An ordered monolayer of the alkene C10H20 (Si-H* + R-CH=CH2 → Si-CH2CH2R*, R = octyl) on Si(111) with every atop Si site capped by one H atom (3.91 molecules per nm², 2 per cell) was studied in rev-vdW-DF2, where its number of gauche defects in the chains equals 0 per cell, its average number of bonds between adsorbate and surface, N_b equals 1 per molecule and its average C–Si bond length (molecule–surface) equals 1.91 Å.

Within r²SCAN+rVV10, the reaction O-H* + Ru(EtCp)2 → O-Ru(EtCp)* + EtCpH (Ru(EtCp)2 = bis(ethylcyclopentadienyl)ruthenium) at a full inhibitor layer of (dimethylamino)trimethylsilane (bound by SiMe3(NMe2) + H* → SiC3H9* + C2H7N; 2.0 per nm²) on β-Si3N4(0001) with 6.0 OH/nm² and 6.0 NH/nm² (1.50 nm² cell) (remark: not checked against measurements; an unconfirmed saddle; the slab has a lower form) is found to have a saddle-point energy relative to the isolated reactants of 2.76 eV, a barrier height measured from the adsorbed state of 3.40 eV and a shift of the transition-state energy by the inhibitor, inhibited less uninhibited surface, each at its best site of 1.90 eV.

an isolated Ti⁰–Ge⁰ atom pair (lowest electronic state found) was studied in scalar-relativistic r²SCAN, where its ε_HOMO(R = 1.2 Å) equals -3.69 eV, its ε_HOMO(R = 1.3 Å) equals -3.75 eV, its ε_HOMO(R = 1.4 Å) equals -3.75 eV, its ε_HOMO(R = 1.5 Å) equals -3.54 eV, its ε_HOMO(R = 1.6 Å) equals -4.05 eV and its ε_HOMO(R = 1.8 Å) equals -4.20 eV.

The reaction SiMe3Cl → SiC3H9* + Cl* (SiMe3Cl = chlorotrimethylsilane) on pristine (100) surface of TiN (1.16 nm² cell, gas at 10 Pa) was studied in transition-state theory on rev-vdW-DF2//r²SCAN+rVV10 (remark: this method missed its lab check on sticking probabilities; its electronic state is in doubt; with estimated vibrations), where its Arrhenius activation energy of the reaction from the adsorbed state at 250 °C equals 1.01 eV, its decadic logarithm of the rate coefficient in s⁻¹ for reaction out of the adsorbed state at 250 °C equals 1.9, its log10 of the rate constant of the reverse reaction in s⁻¹ at 250 °C equals -3.4 and its log10 of the reaction probability at 250 °C equals -9.7.

the uncharged aqueous species [Cu(C2O4)(H2O)4] (octahedral, doublet, ligand bound by 2 carboxyl O; ligand, in any protonation state: oxalate) was studied in ωB97M-V/SMD//B3LYP-D4 with no outer waters, where its highest occupied molecular orbital (HOMO) energy equals -9.841 eV, its E(LUMO) (may correspond to a diffuse state) equals -0.438 eV, its implicit-solvent free energy of solvation equals -321.8 kJ mol⁻¹ and its net dipole moment equals 28.12 D.

Within HSE06+D3(BJ)//r²SCAN+rVV10, silver cluster (n = 6) on a bare GaN(10-10) substrate (unreacted with the surface) (remark: the same calculation in r2SCAN+rVV10 missed its lab check; a larger cell may hold a lower, longer shape; the program warned about an electronic state) is found to have an energy of the heaped or upright form less the flat-lying form of -0.11 eV.

A Ga atom (bonded to 4 O; 3.06 Å from the defect) at interstitial H (charge -1; as H on metal; nearest metals Ga at 1.6 Å, Zn at 1.7 Å, Ga at 3.1 Å, Ga at 3.1 Å and Ga at 3.1 Å) in InGaZnO4 in a low-density amorphous state at 5.53 g/cm³ was studied in r2SCAN (remark: such values missed their lab check; a learned potential made the glass; usually not the lowest form at this charge), where its ⁷¹Ga NMR quadrupolar coupling parameter C_Q equals 15.9 MHz and its EFG asymmetry parameter η equals 0.66.

Mg on Ti's site in tetragonal PbTiO3 [P4mm] was studied in HSE06 (remark: this charge state isn't settled), where its shortest Mg–O bond length, q = 0 equals 2.02 Å, its Δr(Mg) from the lattice site, q = 0 equals 0.12 Å, its shortest Mg–O bond length, q = -2 equals 1.97 Å and its Δr(Mg) from the lattice site, q = -2 equals 0.10 Å.